{"formula": "GaN (gallium nitride)", "case": "Al(Ga)–V(Ga), charge -2, C1 symmetry, local vibrational mode: the 2nd highest of 5 found about its light atoms, mostly of atoms other than the defect's Al", "xc": "r²SCAN", "remark": "may lie within the host's longitudinal optical band", "harmonic frequency ω [cm⁻¹]": 754}
{"formula": "β-Si3N4(0001) with 6.0 NH2 and 6.0 NH per nm²", "case": "band of the antisymmetric N-H stretch of weakly hydrogen-bonded NH2 bonded to Si (one mode per cell) at the reacting site after the step N-H* + Hf(NEtMe)4 → N-Hf(NEtMe)3* + HNEtMe, 1.5 nm² cell", "xc": "GGA-PBEsol", "remark": "such values missed their lab check in r2SCAN+rVV10; the product may have lower forms", "harmonic frequency ω [cm⁻¹]": 3498}
{"formula": "α-cristobalite SiO2(101) surface with 4.9 single silanol groups per nm²", "case": "band of the O-H stretch of weakly hydrogen-bonded OH bonded to Si (one mode per cell) at the reacting site before the step Hf-O-H* + ZnEt2 → Hf-O-ZnEt* + C2H6 (earlier: HfCl4 binds at O-H and loses Cl as HCl, then H2O replaces the grafted group's Cl with OH, releasing HCl (three times)), 1.6 nm² cell", "xc": "GGA-PBEsol", "remark": "such values missed their lab check in r2SCAN+rVV10", "harmonic frequency ω [cm⁻¹]": 3617}
{"formula": "H-saturated Si(100)-2×1 (two H per dimer, one on each Si)", "case": "band of the umbrella of CH3 bonded to O (2 modes per cell) at the reacting site after the step Si-H* + SiPh(OMe)3 → Si-SiPh(OMe)2* + MeOH, 1.2 nm² cell", "xc": "rev-vdW-DF2", "remark": "the product may have lower forms", "intensity-weighted mean harmonic frequency [cm⁻¹]": 1418}
{"formula": "aminated monoclinic HfO2(001), with 3.8 bridging NH2 and 3.8 bridging OH per nm²", "case": "band of the O-H stretch of hydrogen-bonded OH bonded to two Hf (3 modes per cell) at the reacting site before the step N-H* + HfCl4 → N-HfCl3* + HCl, 1.1 nm² cell", "xc": "r2SCAN+rVV10", "remark": "such values missed their lab check in r2SCAN+rVV10", "intensity-weighted mean harmonic frequency [cm⁻¹]": 3070, "harmonic wavenumber after deuteration (H → D) [cm⁻¹]": 2240}
{"formula": "clean Ir(111)", "case": "band of the antisymmetric Si-C stretch of CH3 bonded to Si (mixed with the rock of CH3 bonded to Si; 2 modes per cell) at the reacting site before the step SiMe3* → SiMe2* + Me* (earlier: SiMe3(NMe2) dissociates at its bond to NMe2), 1.0 nm² cell", "xc": "rev-vdW-DF2", "remark": "such values missed their lab check in r2SCAN+rVV10", "intensity-weighted mean harmonic frequency [cm⁻¹]": 647}
{"formula": "cubic yttrium oxide", "case": "Al(Y)–N(O), charge 0, C1 symmetry, local vibrational mode: the highest of 2", "xc": "HSE06 at r2SCAN's lattice", "remark": "its lab check passed, but had no case like this; may lie within the host's longitudinal optical band", "harmonic frequency ω [cm⁻¹]": 643}
{"formula": "wurtzite ZnO", "sg": "P63mc", "case": "Al on Zn's site next to Li on Zn's site, charge 0, Cs symmetry, local vibrational mode: the 3rd highest of 10, mainly a stretch of O-Al", "xc": "HSE06 at r2SCAN's lattice", "remark": "its lab check passed, but had no case like this", "harmonic frequency ω [cm⁻¹]": 671}
{"formula": "4H-SiC(0001), with one H on each top Si atom", "case": "band of the antisymmetric C-H stretch of CH3 bonded to N (the 2nd highest in wavenumber of 3 such; 3 modes per cell) at the reacting site after the step Si-H* + Hf(NMe2)4 → Si-Hf(NMe2)3* + HNMe2, 1.0 nm² cell", "xc": "r2SCAN+rVV10", "remark": "the product may have lower forms", "intensity-weighted mean harmonic frequency [cm⁻¹]": 3070, "anharmonic vibrational frequency in the Morse approximation [cm⁻¹]": 2935, "harmonic wavenumber after deuteration (H → D) [cm⁻¹]": 2271}
{"formula": "germanium (001) (clean, 2x1 reconstruction)", "case": "band of the Si-H stretch of SiH bonded to two Cl and Ge (one mode per cell) at the reacting site after the step SiH2Cl2(g) → SiHCl2* + H* (at the two atoms of one dimer (bare Ge and bare Ge)), 2.6 nm² cell", "xc": "r2SCAN+rVV10", "remark": "the product may have lower forms", "harmonic frequency ω [cm⁻¹]": 2207, "anharmonic vibrational frequency in the Morse approximation [cm⁻¹]": 2127, "harmonic wavenumber after deuteration (H → D) [cm⁻¹]": 1589}
{"formula": "amorphous InGaZnO4 with a surface OH density of 6.9 nm⁻²", "case": "band of the O-H stretch of OH bonded to Ga (one mode per cell) at the reacting site after the step O-H* + AlMe3 → O-AlMe2* + CH4, 1.2 nm² cell", "xc": "rev-vdW-DF2", "remark": "such values missed their lab check in r2SCAN+rVV10; one small patch, and a learned potential made the glass; the product may have lower forms", "harmonic frequency ω [cm⁻¹]": 3671}
{"formula": "clean Mo(110)", "case": "band of the rock of CH3 bonded to C (mixed with the wag of CH2 bonded to C and Zn; the 4th highest in wavenumber of 5 such; 2 modes per cell) at the reacting site after the step ZnEt2 → ZnEt* + Et*, 1.1 nm² cell", "xc": "rev-vdW-DF2", "remark": "such values missed their lab check in r2SCAN+rVV10; the product may have lower forms", "intensity-weighted mean harmonic frequency [cm⁻¹]": 914}